| compound | symmetry | functional | result |
|---|---|---|---|
| AlNbBr8 | No. 63 | the study of doping limits (r2SCAN+rVV10, against HSE06's band edges) | n-type Fermi-level limit below E_C -0.49 eV |
| HgCd3Se4 | No. 215 | the study of doping limits (r2SCAN+rVV10, against HSE06's band edges) | n-type Fermi-level limit below E_C -0.57 eV; Fermi-level limit for hole doping, measured upward from the top of the valence band -0.09 eV; larger of the n-type and p-type doping limits -0.09 eV |
| β-CsBiS2 | P21/c | the study of doping limits (r2SCAN, against HSE06's band edges) | n-type Fermi-level limit below E_C 0.43 eV |
| Bi2Si3O9 | P63/m | the study of doping limits (r2SCAN, against HSE06's band edges) | n-type Fermi-level limit below E_C 0.99 eV; Fermi-level limit for hole doping, measured upward from the top of the valence band 0.77 eV |
| 2H-WS2 | P63/mmc | the study of doping limits (r2SCAN+rVV10, against HSE06's band edges) | n-type Fermi-level limit below E_C -1.10 eV; Fermi-level limit for hole doping, measured upward from the top of the valence band -2.20 eV; doping limit (lesser of n-type and p-type) -2.20 eV |
| AgAuInGaO4 | P2/c | the study of doping limits (r2SCAN, against HSE06's band edges) | n-type Fermi-level limit below E_C -0.08 eV; Fermi-level limit for hole doping, measured upward from the top of the valence band -0.91 eV |
| Y2HfO5 | Cmcm | the study of doping limits (r2SCAN, against HSE06's band edges) | n-type Fermi-level limit below E_C 0.60 eV; Fermi-level limit for hole doping, measured upward from the top of the valence band 2.01 eV |
| In2(CN2)3 | No. 167 | the study of doping limits (r2SCAN, against HSE06's band edges) | n-type Fermi-level limit below E_C -0.36 eV; Fermi-level limit for hole doping, measured upward from the top of the valence band 1.38 eV |
| Mg4TeSe3 | R3m | the study of doping limits (r2SCAN+rVV10, against HSE06's band edges) | n-type Fermi-level limit below E_C -0.62 eV; Fermi-level limit for hole doping, measured upward from the top of the valence band -0.07 eV; larger of the n-type and p-type doping limits -0.07 eV |
| MgIn2(P2S6)2 | No. 3 | the study of doping limits (r2SCAN+rVV10, against HSE06's band edges) | n-type Fermi-level limit below E_C 0.61 eV |
| TlDyP2Se6 | No. 4 | the study of doping limits (r2SCAN+rVV10, against HSE06's band edges) | n-type Fermi-level limit below E_C 0.93 eV; Fermi-level limit for hole doping, measured upward from the top of the valence band -0.30 eV |
| LiCu2AsS4 | I-4 | the study of doping limits (r2SCAN, against HSE06's band edges) | n-type Fermi-level limit below E_C 0.31 eV |